According to r2SCAN meta-GGA, a neutral vacant O site (Va$_{\mathrm{O}}$) in Y$_2$Sc$_4$Ge$_3$O$_2$ [I4/mmm] (supercell size: 33 atoms) has a density of states within about 0.4 eV of the Fermi level of 0.547 states/eV per atom.